First-principles data

LDA on r2SCAN+rVV10 geometries run on unsupported 4-cation-layer ZrO₂ (010) slab cleaved from the centrosymmetric orthorhombic Pbcn phase, indexed with a = 5.0 Å, b = 5.6 Å, c = 5.2 Å, no adsorbates (remark: not checked against measurements) finished: E(parent bulk) − E(monoclinic P21/c bulk) = 198.1 meV per cation
LDA on r2SCAN+rVV10 geometries run on Pca2_1 Hf₀.₅Zr₀.₅O₂ (111) slab in vacuum (5 cation layers), polar c axis, alternating Hf and Zr planes, 1×2 supercell, 1 F⁻ adsorbed on the positive surface and 1 O replaced by F on the negative surface per 91 Å² cell (remark: not checked against measurements) finished: E(parent bulk) − E(monoclinic P21/c bulk) = 43.3 meV per cation, vacuum level of the positively polarized surface relative to the negatively polarized surface = -0.54 eV
LDA on r2SCAN+rVV10 geometries run on T-phase (P42/nmc) HfO₂ (100) film with 8 layers of metal ions and vacuum on both sides, hkl in the 3.6 × 3.6 × 5.2 Å cell setting, 5 H₂O/37 Å² adsorbed on each face (remark: not checked against measurements) finished: E(parent bulk) − E(monoclinic P21/c bulk) = 114.6 meV per cation